{"formula": "Mg2SiGe2", "sg": "Cm", "xc": "r²SCAN", "bulk modulus [GPa]": 55}
{"formula": "germanium diselenide", "sg": "I4/mcm", "case": "fixed PbSe2 cell", "xc": "HSE", "calculated band gap [eV]": 0.00, "experimental value": "unstrained GeSe2 (amorphous): optical gap = 2.24 eV (298 K, approximate)"}
{"formula": "YNiAuZn", "sg": "R3m", "xc": "HSE", "volume [Å³ per atom]": 18.4}
{"formula": "CaPdO3", "sg": "C2/m", "xc": "r²SCAN", "formation energy [eV per atom]": -1.54}
{"formula": "HfSnSe3Te", "sg": "P3m1", "xc": "HSE06+D3(BJ)", "calculated band gap [eV]": 0.00}
{"formula": "TaV5", "sg": "P-3m1", "xc": "GGA-PBEsol", "elastic constant C33 [GPa]": 247.1, "elastic constant C44 [GPa]": 60.57, "Drude plasma energy (mean over directions) [eV]": 6.258, "Drude plasma energy (in the basal plane) [eV]": 6.038, "resistivity times mean free path, ρλ (mean over directions) [10⁻¹⁶ Ω m²]": 4.842, "resistivity times mean free path, ρλ (in the basal plane) [10⁻¹⁶ Ω m²]": 5.049}
{"formula": "ZnO", "sg": "F-43m", "case": "-2.4% uniaxial strain along [001]", "xc": "PET-OMAD-S (machine-learned potential)", "energy relative to the unstrained cell [meV/atom]": 1.157, "uniaxial stress, positive in tension [GPa]": -1.239}
{"formula": "Ta2ZnAl", "sg": "Amm2", "case": "+3% biaxial strain in the (001) plane, other dimensions held", "xc": "GGA-PBEsol", "remark": "without LO-TO splitting", "highest zone-center phonon frequency [cm⁻¹]": 345}
{"formula": "Sr2SiN2F2", "sg": "P-3m1", "xc": "PET-MAD-S 1.6 (machine-learned potential)", "lowest optical phonon at the zone centre (negative if imaginary) [cm⁻¹]": 65.52}
{"formula": "Nb2Ni2SiGe", "sg": "Imma", "xc": "r²SCAN", "mean distance from Ge to its 4 nearest neighbours [Å]": 2.358}
{"formula": "ZrAuCu4", "sg": "F-43m", "case": "+1.6% biaxial strain in the (111) plane", "xc": "HSE", "calculated band gap [eV]": 0.00}
{"formula": "Ti5Re3", "sg": "P4/mmm", "xc": "r2SCAN+SOC", "formation energy [eV per atom]": -0.33}
{"formula": "palladium dioxide", "sg": "R-3m", "xc": "optPBE-vdW", "volume [Å³ per atom]": 12.2}
{"formula": "PdSe2F", "sg": "C2221", "xc": "LDA", "lowest optical phonon at the zone centre (negative if imaginary) [cm⁻¹]": 39.81}
{"formula": "Tl2Pb2S3", "sg": "C2/m", "case": "(001) in-plane biaxial strain of -2%", "xc": "r2SCAN+rVV10", "lattice constant a [Å]": 13.67, "lattice constant b [Å]": 4.062, "lattice constant c [Å]": 6.908, "density [g/cm³]": 8.015, "mean distance to the nearest neighbour [Å]": 2.774, "shortest distance from Tl to its first shell of neighbours [Å]": 2.892}
{"formula": "Sc2Ga2AlN5", "sg": "R3m", "xc": "r²SCAN", "mean electron effective mass [electron masses]": 0.25}
{"formula": "MnCo", "sg": "Pm-3m", "case": "(110) in-plane biaxial strain of +1.2%", "xc": "HSE", "remark": "doubtful; without LO-TO splitting", "highest zone-center phonon frequency [cm⁻¹]": 269}
{"formula": "In5N2As2Sb", "sg": "R3m", "xc": "GGA-PBEsol", "calculated band gap [eV]": 0.00}
{"formula": "Ge9C", "sg": "R3m", "case": "uniaxial strain ∥ [0001]: -1.6%", "xc": "GGA-PBEsol", "calculated band gap [eV]": 0.00}
{"formula": "ordered Cd0.4Zn0.6Te", "sg": "I-4m2", "case": "shear strain of +2.4% between the [100] and [001] directions", "xc": "M05", "calculated smallest direct gap [eV]": 2.525, "experimental value": "Cd0.4Zn0.6Te (alloy, zincblende, F-43m): optical gap = 1.7 eV (film, direct, thermally evaporated, annealed at 400 C in Ar, UV-VIS-NIR spectroscopy)"}
{"formula": "NaAlSe2", "sg": "C2/c", "case": "ε_biax = +1.6% in the (001) plane, all other strains zero", "xc": "GGA-PBEsol", "energy relative to the unstrained cell [meV/atom]": 1.303, "mean in-plane stress, positive in tension [GPa]": 0.666}
{"formula": "MgSrCu2", "sg": "P63/mmc", "xc": "r²SCAN", "resistivity from phonons at 300 K (in the basal plane) [μΩ cm]": 9.490, "resistivity from phonons at 300 K (along c) [μΩ cm]": 22.08, "electron-phonon coupling constant λ": 0.332, "electrons' mean free path at 300 K [nm]": 11.41}
{"formula": "B2ClBr5", "sg": "Pm", "case": "at 2 GPa", "xc": "r2SCAN+D3(BJ)", "lowest optical phonon at the zone centre (negative if imaginary) [cm⁻¹]": 45.53}
{"formula": "HfW3C2As2", "sg": "P3m1", "xc": "GGA-PBEsol", "lowest optical phonon at the zone centre (negative if imaginary) [cm⁻¹]": 65.36}